DFT results

4H-SiC, P-Mg pair (P_C–Mg_Si), on the quasi-cubic site of C and the quasi-cubic site of Si, net spin 1 μB at charge 0 and 0 μB at charge -1 | DD-r2SCAN (remark: such values missed their lab check) | spectral width of the emission at T = 0 K (e⁻ capture, initial q = 0) 0.42 eV | emission FWHM at 0 K for hole capture in charge state -1 0.36 eV
m-HfO₂, H-Nb pair (Hᵢ–Nb_Hf), net spin 0 μB at charge +2 and 1 μB at charge +1, in a metastable form at charge +1 | DD-r2SCAN (remark: the pair isn't bound at some charges; the host also self-traps holes; such values missed their lab check) | emission FWHM at 0 K for hole capture in charge state +1 0.57 eV
AlN, vacancy-Hf pair (V_N–Hf_Al), net spin 0 μB at charge +2 and 1 μB at charge +1 | HISS (remark: the pair isn't bound at some charges; such values missed their lab check) | spectral width of the emission at T = 0 K (e⁻ capture, initial q = +2) 0.52 eV | emission FWHM at 0 K for hole capture in charge state +1 0.52 eV
Si, O-S pair (Oᵢ–S_Si), net spin 0 μB at charge +2 and 1 μB at charge +1 | r2SCAN (remark: such values missed their lab check) | spectral width of the emission at T = 0 K (e⁻ capture, initial q = +2) 0.04 eV